When a C atom (bonded to 2 H, O and C) of intact adsorbed EtOH on bare Rh(111) slab (surface concentration Γ = 1.01 nm⁻²) is calculated with r2SCAN on r2SCAN+rVV10 geometries, the Bader charge of C (ground state) is 0.45 e, the Bader charge of C (with the core hole, counting its charge) is -0.62 e and the adsorbate's gain of Bader electrons with the core hole (which overstates the charge transfer) is 0.40.